| compound | symmetry | method | result |
|---|---|---|---|
| BiLuS3 | C2/m | r²SCAN+rVV10 | net magnetization 0.0 μB per atom |
| Cu2NiN | P4/mmm | r²SCAN | atomic volume 13 Å³/atom |
| AuCuPd5RuSc7Lu | P4/nmm | r²SCAN | atomic volume 18 Å³/atom |
| P2O3 | P21/c | r²SCAN | calculated band-gap energy 4.1 eV |